Calculated properties

DFT-LDA predicts that the (010) surface of Mo2SiGe3 (Cm) (4.9 Å film) has a D(E) averaged from about 0.2 eV below to about 0.2 eV above EF of 0.535 states/eV per atom.
r2SCAN meta-GGA gives an As-for-O substitution (3-fold site) in YSeO3F (P21/m) (with 8.33% arsenic) a calculated largest energy gap near the Fermi level of 1.857 eV and a calculated E_LUMO − E_HOMO of 1.032 eV.